Q: What does Tersoff (force field) give for BC8 Ge?
A: The bulk modulus is 72 GPa.
When Ge (Fd-3m) is measured, the bulk modulus is 77 GPa (experimental reference value).